Crystal, Space group, Case, Theory, Remark, Result
ordered Ba0.25Sr0.75S, #65, at 600 kelvin, r²SCAN+rVV10, -, wavenumber below which modes carry 50% of the heat in a polycrystal with 100 nm grains 68 1/cm; wavenumber below which modes carry 90% of the heat in a polycrystal with 100 nm grains 139 1/cm
YRuGa3, Pm-3m, Ru 3d5/2 core level, HSE06, -, core-level binding energy referenced to the Fermi level 277.52 eV
CuPO3, R-3, holes, HSE06 + SOC, "The holes are so heavy that they may hop rather than move in bands, which the calculation assumes", maximum power factor divided by relaxation time at 300 K 6.6 ×10¹⁰ W/(m K² s); maximum power factor divided by relaxation time at 600 K 7.4 ×10¹⁰ W/(m K² s); maximum power factor divided by relaxation time at 900 K 8.9 ×10¹⁰ W/(m K² s)
InAl2N3, Cc, at 600 K, r2SCAN, -, a-axis lattice thermal conductivity of a single 100 nm grain 11 W/m·K; κL along b in a single 100 nm grain 8.6 W/m·K; lattice thermal conductivity along the c axis within a single 100 nm grain 12 W/m·K
CdInAsS, #160, electron transport, HSE06 + SOC, -, "S (900 K, doping 1e+18 cm⁻³) -330 uV/K; S (900 K, doping 1e+19 cm⁻³) -157 uV/K"
Cu2MgSiSe4, #121, -, r2SCAN, -, Raman shift of the strongest line 214 1/cm; integrated intensity of the strongest Raman line as a percentage of the total 49; absolute Raman scattering efficiency of the strongest line 4800 ×10⁻⁹ per cm per sr; summed Raman efficiency ΣS_i (all peaks) 9700 ×10⁻⁹ per cm per sr; average ion-clamped dielectric constant 7.19
SbSe2, #12, -, r²SCAN+rVV10, -, average on-site force constant of Sb 102 N/m; average on-site force constant of Se 98 N/m
CsAg(NO3)2, #12, -, r2SCAN, -, dν/dP of the highest-wavenumber mode 8.6 cm-1/GPa; γi of the highest-frequency mode 0.12; minimum mode Grüneisen parameter for frequencies at or above 50 cm-1 -0.7; B0 21 GPa
BiMgO3, R3, electrons, r²SCAN + SOC, "The undoped crystal's own electrons and holes change the coefficient by 10 μV/K or more up to 10¹⁸ per cm³ at 900 K, and the second set's often at heavier doping and lower temperature too. Those values hang on the gap, and on giving electrons and holes the same relaxation time. r2SCAN usually makes a gap too narrow. HSE06 gives these bands a gap of 1.97 eV", "S (900 K, doping 1e+18 cm⁻³) -654 uV/K; S (900 K, doping 1e+19 cm⁻³) -492 uV/K; S (900 K, doping 1e+20 cm⁻³) -298 uV/K; S (900 K, doping 1e+21 cm⁻³) -124 uV/K"
Ag3Mn3TiS8, #166, -, r2SCAN, -, average on-site force constant of Ag 36 N/m; average on-site force constant of Mn 113 N/m; average on-site force constant of Ti 78 N/m; average on-site force constant of S 89 N/m
Mg2HgZnS4, I-42m, -, r2SCAN, -, Mg root mean square displacement (1D RMSD) at 298 K 0.113 Å; Hg root mean square displacement (1D RMSD) at 298 K 0.143 Å; Zn root mean square displacement (1D RMSD) at 298 K 0.113 Å; S root mean square displacement (1D RMSD) at 298 K 0.106 Å
WMoS4, P-6m2, -, r²SCAN+rVV10, -, W root mean square displacement (1D RMSD) at 298 K 0.062 Å; Mo root mean square displacement (1D RMSD) at 298 K 0.064 Å; S root mean square displacement (1D RMSD) at 298 K 0.074 Å